Computed values

## ZrO$_{2}$($\bar{1}$11) (monoclinic, hydroxylated, bridging OH at 4.5 nm⁻²), surface Zr atom (bonded to 6 O, and to N of the adsorbate; 1.5 Å below the adsorbate-free surface's top heavy atom) beside the adsorbed product of the step O-Zr(NMe2)3* → O-Zr(NMe2)(NMeCH2)* + HNMe2 (earlier: Zr(NMe2)4 binds at O-H and loses NMe2 as HNMe2), areal coverage of 0.75 per square nanometer
r2SCAN+rVV10 results
remark: the product may have lower forms
shortest bond length Zr-O: 2.05 Å
longest bond length Zr-O: 2.33 Å
bond length Zr-N (to the adsorbate): 2.58 Å